With vdW-DF-cx, we obtain for the (110) surface of AgZn4 (C2/m) (10.5 Å film) (remark: doubtful: it includes the strain energy of another functional's geometry) a γ_surf of 1.1 J m-2. With hybrid DFT (HSE06), we obtain for a Ti4InSiC2(11-20) slab (P-6m2) (4.6 Å thick film) a density of states N(E) averaged over approximately E_F ± 0.2 eV of 0.335 states/eV per atom. Calculations on the (110) surface of CaScZnGa (F-43m) (4.9 Å film) with r²SCAN+SOC (remark: doubtful: it includes the strain energy of another functional's geometry) yield a γ_surf of 0.7 J m-2. Calculations on a neutral Li interstitial in SrZrGeO5 (C2/c) (32-atom cell, from the pure elements) with DFT (r2SCAN) yield a formation enthalpy of 0.9 eV. Calculations on the (110) surface of Ru4Ir5 (I4/mmm) (11.4 Å film) with DFT (r2SCAN) yield a γ_surf of 3.5 J m-2. Calculations on Ba2Au3Ga4Ge (C222) with DFT (r2SCAN) yield a density of states N(E) averaged over approximately E_F ± 0.4 eV of 0.466 states/eV per atom. With hybrid DFT (HSE06), we obtain for NaSr3PbB3N6 (R-3m) (remark: doubtful: the cell and its end members may not have kept one structure) a mixing enthalpy with respect to Im-3m NaSr4B3N6 and Im-3m NaPb4B3N6 of -8.082 meV/atom. With DFT (r2SCAN), we obtain for a neutral lutetium monovacancy in lanthanum lutetium oxide (P63/mmc) (30-atom cell, μ_i = μ_i(pure element)) a formation enthalpy of 14.2 eV. With PET-OMat-S (machine-learned potential), we obtain for MgCuP (P-62m) a Voigt–Reuss–Hill shear modulus of 47.99 GPa, an E_VRH of 123.2 GPa, a C11 of 170.5 GPa, a C12 of 58.81 GPa, a C13 of 55.72 GPa and a C33 of 172.2 GPa. With PET-MAD-S 1.6 (machine-learned potential), we obtain for MgZn3Cd6S2Te8 (P1) a transverse elastic wave velocity in the polycrystal of 1.741 km s⁻¹ and a Debye temperature Θ_D from the average sound velocity of 185.8 K. With r²SCAN+SOC, we obtain for Hg substituting for Ga in Ti3Cu2Ga (P4/mmm) (1 in 4) a density of states N(E) averaged over approximately E_F ± 0.4 eV of 1.069 states/eV per atom. With DFT (r2SCAN), we obtain for a substitutional calcium impurity at the magnesium site (6-fold site) in magnesium orthotitanate (P4122) (on 1 of 8 sublattice sites) a cell length a of 6.056 Å, a lattice constant c of 8.451 Å, a mean dopant-site bond length (CN = 6) of 2.245 Å and a relative change in volume per atom of 3.484 %. Calculations on MgVRu2 (P4/mmm) with DFT (PBEsol) yield a Debye temperature Θ_D from the average sound velocity of 442.4 K. With DFT (r2SCAN), we obtain for a Cu5Al2Si(100) slab (I4/mmm) (3.8 Å thick film) a theoretical band gap E_g of 0.0 eV. With mBEEF, we obtain for Pd6AuSb2 (C2/m) a density of states N(E) averaged over approximately E_F ± 0.2 eV of 0.432 states/eV per atom. Calculations on a substitutional zinc impurity at the aluminum site in LiCd2AlSe4 (I-4) (on 1 of 5 sublattice sites) with DFT (r2SCAN) yield a cell length a of 5.896 Å, a lattice constant c of 11.84 Å, a mean dopant-site bond length (CN = 4) of 2.449 Å and a relative change in volume per atom of 0.064 %.